Simulation summary

ordered Si0.5Ge0.5O2 (Pmma), (2,2) superlattice / GLLB-SC / computed E_g: 7.24 eV